Simulation summary

[r2SCAN+DMFT at 600 K with a fixed double counting, paramagnetic] Al₂FeSi₂ (space group C2/m): E_g (DMFT, paramagnetic) = 0.0 eV, DMFT mass enhancement = 1.30, Sommerfeld constant per formula unit calculated within DMFT = 5.6 mJ/(mol K²), highest DMFT-calculated instantaneous local moment along the quantization axis = 1.59 μ_B, max. long-lived local moment m_z (DMFT, PM phase) = 0.20 μ_B
[r2SCAN+rVV10] Cu₂HgS₂Se₂Si (space group C2): modulus of elasticity in shear = 27 GPa, Young's modulus of elasticity = 73 GPa
[r2SCAN+rVV10] As₄CdIn₄Se (space group R3m): volumetric mass density = 5.60 g/cc, ΔE vs. competing phases = 8 meV per atom, cohesive energy (E_coh) = 3.11 eV atom⁻¹
[DFT-r2SCAN] rubidium carbodiimide (space group C2/m), (001) surface: E_vac − E_VBM = 2.41 eV
[DFT-HSE06] FeO₈PtSr₄ (space group Cmmm): calculated minimum direct energy gap = 0.93 eV, volumetric mass density = 6.40 g/cc, ΔE vs. competing phases = 19 meV per atom
[r2SCANh] Mg₂N₃V (space group Cmc2₁): calculated minimum direct energy gap = 3.30 eV, volumetric mass density = 3.29 g/cc, ΔE vs. competing phases = -108 meV per atom
[DFT-r2SCAN] CaPtGe2 (space group Immm), (103) surface: electron work function = 3.72 eV
[DFT-HSE06] Ag₂MgSiTe₄ (space group I-4): calculated minimum direct energy gap = 1.78 eV, calculated E_g^SOC = 1.56 eV